DFT results

Crystal	Space group	System	Method	Calculated direct band gap [eV]
Bi2FO4Sc	C2/m	on the lattice of Bi2TlO4F	HSE06	3.795
Ca2OTe	P4/nmm	-	LDA	1.635
MgCdSTe	P3m1	+1% uniaxial strain along [0001]	PBEsol+D3(BJ)	0.582
Ba2GeO6Ti	Fm-3m	-	HSE06	4.248